First-principles data

According to r2SCAN+rVV10, β-germanium(II) telluride has a mass density of 6.33 g/cm3, an E_hull (compound itself excluded from the hull) of 49 meV atom⁻¹ and a cohesive energy of 3.30 eV/atom. When it is measured, the density is 6.16 g/cm³ (cubic, 298 K). When GeTe (R3m) is measured, the cohesive energy is 589 kJ/mol (heats of formation).
At the DFT (PBEsol) level, a (013) slab of zirconium copper germanide (ZrCuGe) [Pnma] shows an E_surf of 1.91 J/m2.
According to HSE06 hybrid DFT, Bi₄MnSi₅O₁₈ [Pm] has a formation enthalpy of -2.12 eV/atom.
According to r2SCAN meta-GGA, Na₆ScNb₃Si₆O₂₄ [P1] has a mass density of 3.28 g/cm3, an E_hull (compound itself excluded from the hull) of 35 meV atom⁻¹ and a cohesive energy of 6.00 eV/atom.
According to RPBE, a (111) slab of Ac-Pt-Al compound AcPtAl [P2₁3] (slab: large) has a DFT (RPBE) adsorption energy for H* of -0.572 eV.
At the r2SCAN, for its lowest face level, niobium boride (Nb₃B₂) [P4/mbm] shows a surface formation energy per unit area of 2.95 J/m2 and a work function of 4.20 eV. In the lab, it shows a work function of 3.35 eV (extrapolated to 0 K from linear high-temperature dependence).
At the r2SCAN meta-GGA level, hafnium titanium nitride (HfTi₄N) [C2/c] shows an elongation of the Wulff shape of 1.07, an ECS flatness of 1.007, a dominant facet family's share of the equilibrium crystal shape (ECS) area of 14 %, a weighted surface energy γ̄ (Wulff shape) of 2.25 J/m2, an energy of formation for a particle 5 nanometres in size of -0.420 eV/atom and an equilibrium crystal shape (ECS) sphericity Ψ of 0.97.
At the r2SCAN meta-GGA level, Sc5Hf5Ge6 [Amm2] shows a formation enthalpy of -0.80 eV/atom.
At the HSE06 hybrid DFT level, cubic tripotassium hexafluoroaluminate shows a calculated E_g^dir of 8.83 eV.
According to r2SCAN meta-GGA, chalcopyrite silver thioaluminate [I4̄2d] has an E_form of the lowest-energy stoichiometric antisite pair of 2.16 eV.
At the HSE06 hybrid DFT level, NiWO4 [P2/c] shows a calculated electronic band gap of 3.92 eV. In experiments on it, the band gap is 2.97 eV (wolframite).
According to r2SCAN+rVV10, a (001) slab of magnesium mercury titanium sulfide (Mg₃Hg₁₂TiS₁₆) [I4̄3m] has an E_surf of 0.41 J/m2.
According to r2SCAN meta-GGA, a (112) slab of Ag₁₆Mg₇ZnGe₈O₃₂ [I4̄] has an E_surf of 0.94 J/m2.
According to r2SCAN meta-GGA, a (311) slab of C15 HfFe₂ [Fd3̄m] (remark: on (311), with the saddle 0.59 eV below the gas) has an E_a(NH₃(g) dissociative adsorption, r2SCAN) of 0.00 eV.
According to r2SCAN meta-GGA, iron cobalt boride (Fe₂CoB₂) [Cmmm] has a B_0 of 202 GPa.
At the r2SCAN meta-GGA level, the Dy-Co-Ga compound Dy₂Co₂Ga [Immm] shows a mass density of 9.19 g/cm3, an E_hull (compound itself excluded from the hull) of 37 meV atom⁻¹ and a density of states at the Fermi level of 0.42 per eV per atom.
At the r2SCAN meta-GGA level, bismuth iron tantalum oxide (Bi₁₂FeTa₃O₂₈) [P1] (remark: the magnetic order is undecided) shows a highest magnetic moment on any atom of 2.29 μB, a saturation magnetization of 0.05 T and a min(E_non-FM) − E_FM of -1 meV per magnetic atom.
According to r2SCAN meta-GGA, a (112̄0) slab of calcium scandium gallium oxide (CaScGaO₄) [R3m] has an E_vac − E_VBM of 5.01 eV.
According to r2SCAN+rVV10, strontium thulium indium selenide (Sr₂TmInSe₅) [Cmc2₁] (remark: 4f moments left out) has a magnetic moment per atom of 0.00 μ_B/atom.
At the r2SCAN+rVV10 level, a (001) slab of Y-Zr-Ga compound YZr₂Ga [P4/mmm] shows an E_surf of 1.46 J/m2.
According to r2SCAN+rVV10, vanadium arsenide (V₅As₃) [Pnma] has a shear modulus G of 69 GPa and an E-modulus of 167 GPa.
At the r2SCAN+U level, vanadium tungsten oxide (V₃W₂O₁₂) [Pbcn] shows a volume of 15.9 Å3/atom.
According to HSE06 hybrid DFT, MgInGaS4 [P4122] has a calculated E_g^dir of 2.17 eV.
According to r2SCAN meta-GGA, zirconium beryllium phosphide (Zr₃BeP₂) [Pnma] has a magnetic moment per atom of 0.00 μ_B/atom.
According to r2SCAN meta-GGA, Ni₃GeS [Pmc2₁] has a mass density of 6.91 g/cm3, an E_hull (compound itself excluded from the hull) of 40 meV atom⁻¹, a cohesive energy of 4.47 eV/atom and a density of states at the Fermi level of 0.49 per eV per atom.
At the r2SCAN+rVV10 level, TiMoC2 [R-3m] shows a magnetic moment per atom of 0.00 μ_B/atom.
At the r2SCAN meta-GGA level, Fe4Co5 [I4/mmm] shows a weighted surface energy γ̄ (Wulff shape) of 2.763 J/m2, an ECS flatness of 1.03, an elongation of the Wulff shape of 1 and an energy of formation for a particle 5 nanometres in size of 0.050 eV/atom.
According to r2SCAN meta-GGA, the Tb-Pt-Ga compound Tb₂Pt₆Ga [C2/m] has a shear modulus G of 54 GPa and an E-modulus of 148 GPa.
According to r2SCAN meta-GGA, the Nb-Mn-Ir compound Nb₂Mn₃Ir [P6₃/mmc] has a formation enthalpy of -0.29 eV/atom.
At the r2SCAN+rVV10 level, the Sr-Au compound SrAu₅ [P6/mmm] shows a magnetic moment per atom of 0.00 μ_B/atom.
At the RPA on RPBE's orbitals, for r2SCAN's lowest face level, CsCl-type LaIn shows a surface formation energy calculated within the random-phase approximation (RPA) of 1.03 J/m2.
According to r2SCAN meta-GGA, the Sc-Mg-Ag compound Sc₂Mg₂Ag [I4/mmm] has a shear modulus G of 31 GPa and an E-modulus of 80 GPa.